Simulation summary

As measured, FeTiO3 (R-3) has an ordered moment of 4 μB (ilmenite, for Fe). We ran PBE on ilmenite FeTiO$_3$ and found that its DOS within ~0.2 eV of E$_F$ is 0.391 states/eV per atom, its electron spin polarization in an energy window around E$_F$ is -100 % and its highest spin magnetic moment among all atomic sites is 3.614 μ_B.

We ran LDA on CuCa$_2$O$_2$Cl$_2$ in I4/mmm and found that its DOS within ~0.2 eV of E$_F$ is 0.127 states/eV per atom.

We ran r2SCAN+SOC on Mo$_2$TiHfC$_4$ in C2/m (-1% uniaxial strain along [010]) and found that its DOS within ~0.2 eV of E$_F$ is 0.293 states/eV per atom.

When AgMo in Cmmm (+2.4% uniaxial strain along [100]) is calculated with PBE, the DOS within ~0.2 eV of E$_F$ is 0.697 states/eV per atom, the ⟨v$_F$⟩ is 5.642 10⁵ m/s, the ΔE vs. the undeformed cell is 1.153 meV/atom and the tension-positive uniaxial stress is 0.698 GPa.

We ran PBE+D3(BJ) on Sn$_2$CuAg$_5$ in Pm (+1.12% shear strain between [001] and [010]) and found that its DOS within ~0.2 eV of E$_F$ is 0.256 states/eV per atom.

We ran PBE+D3(BJ) on ReNbS$_3$Se in P3m1 and found that its DOS within ~0.2 eV of E$_F$ is 0.778 states/eV per atom.

When Mo$_2$TaN$_3$ in P-3m1 (at 3 GPa) is calculated with PBEsol, the DOS within ~0.2 eV of E$_F$ is 0.550 states/eV per atom.

When VRuSi in F-43m (on the lattice of VNiSi) is calculated with PBEsol, the DOS within ~0.2 eV of E$_F$ is 1.280 states/eV per atom, the ⟨v$_F$⟩ is 2.689 10⁵ m/s, the Drude plasma energy ħω_p averaged over directions is 4.870 eV and the orientation-averaged ρλ product is 6.721 10⁻¹⁶ Ω m².

When PtNiCu2Al4 in Pmmm is calculated with PBEsol, the DOS within ~0.2 eV of E$_F$ is 0.240 states/eV per atom.

When La3AlC in Pm-3m (+1.2% shear strain between [110] and [001]) is calculated with PBE, the DOS within ~0.2 eV of E$_F$ is 0.789 states/eV per atom.

When ZrNbCN in R3m is calculated with revTPSS, the DOS within ~0.2 eV of E$_F$ is 0.322 states/eV per atom and the ⟨v$_F$⟩ is 6.857 10⁵ m/s.

We ran PBE on AuInO in P4/mmm and found that its DOS within ~0.2 eV of E$_F$ is 0.342 states/eV per atom.

We ran PBE on LiGaHf2O6 in P4/mmm and found that its DOS within ~0.2 eV of E$_F$ is 0.572 states/eV per atom.

We ran PBEsol on VSiCSn in Pmm2 (remark: not the ground state; doubtful) and found that its DOS within ~0.2 eV of E$_F$ is 0.786 states/eV per atom and its ⟨v$_F$⟩ is 2.274 10⁵ m/s.

We ran r²SCAN on NbSiO$_4$ in Cmmm and found that its DOS within ~0.2 eV of E$_F$ is 0.185 states/eV per atom.

When K2PbSnH6 in P4/mmm is calculated with PBEsol, the DOS within ~0.2 eV of E$_F$ is 0.100 states/eV per atom.

When Sr2TiRuO6 in I4/m (+1% biaxial strain in the (100) plane, other dimensions held) is calculated with PBE+U, the DOS within ~0.2 eV of E$_F$ is 0.602 states/eV per atom.

When Sn$_2$C$_5$Si in P3m1 is calculated with rSCAN, the DOS within ~0.2 eV of E$_F$ is 0.221 states/eV per atom.

We ran AM05 on Zn2TiMnO6 in P4/mmm (remark: not the ground state; doubtful) and found that its DOS within ~0.2 eV of E$_F$ is 0.117 states/eV per atom and its electron spin polarization in an energy window around E$_F$ is 63.62 %.

We ran PW91 on TaTi in P3m1 and found that its DOS within ~0.2 eV of E$_F$ is 1.453 states/eV per atom.

When SiC in P6$_3$/mmc is calculated with PBEsol, the DOS within ~0.2 eV of E$_F$ is 0.117 states/eV per atom and the structural energy difference relative to the P63mc form is 708.5 meV/atom.

We ran revPBE on Fe$_4$ScY in F-43m and found that its DOS within ~0.2 eV of E$_F$ is 0.791 states/eV per atom, its electron spin polarization in an energy window around E$_F$ is 13.23 % and its highest spin magnetic moment among all atomic sites is 1.705 μ_B.

We ran MS2 on WHf in R-3m and found that its DOS within ~0.2 eV of E$_F$ is 1.318 states/eV per atom and its ⟨v$_F$⟩ is 4.624 10⁵ m/s.

We ran r²SCAN on Cd$_2$Pt$_2$RuCr in R3m (remark: doubtful) and found that its DOS within ~0.2 eV of E$_F$ is 0.739 states/eV per atom and its electron spin polarization in an energy window around E$_F$ is 1.83 %.

We ran PBEsol on B2 AlRu and found that its DOS within ~0.2 eV of E$_F$ is 0.821 states/eV per atom and its ⟨v$_F$⟩ is 5.400 10⁵ m/s.

We ran LDA on VReS3Se in P3m1 (on the lattice of WReS3Se) and found that its DOS within ~0.2 eV of E$_F$ is 0.904 states/eV per atom, its electron spin polarization in an energy window around E$_F$ is -5.95 % and its highest spin magnetic moment among all atomic sites is 0.362 μ_B.

We ran PBEsol on HgAc$_4$CuGe$_2$ in R-3m (on the lattice of LiAc4HgGe2) and found that its DOS within ~0.2 eV of E$_F$ is 0.963 states/eV per atom.

When NbTiO$_4$ in P-4m2 is calculated with optB88-vdW, the DOS within ~0.2 eV of E$_F$ is 0.707 states/eV per atom, the electron spin polarization in an energy window around E$_F$ is 84.43 % and the highest spin magnetic moment among all atomic sites is 0.485 μ_B.

When TaTiSi2 in Cmmm (on the lattice of ZrTiSi2) is calculated with LDA, the DOS within ~0.2 eV of E$_F$ is 0.597 states/eV per atom.

When VScSi$_2$ in Pmma (at 2.5 GPa) is calculated with PBE, the DOS within ~0.2 eV of E$_F$ is 0.879 states/eV per atom.

When Mo$_3$MnP$_4$ in P-6m2 (at 5 GPa) is calculated with r²SCAN, the DOS within ~0.2 eV of E$_F$ is 0.444 states/eV per atom, the electron spin polarization in an energy window around E$_F$ is 2.17 % and the highest spin magnetic moment among all atomic sites is 1.295 μ_B.

When Ba2TiTaO6 in P4/mmm (-1% biaxial strain in the (001) plane) is calculated with r²SCAN, the DOS within ~0.2 eV of E$_F$ is 0.217 states/eV per atom.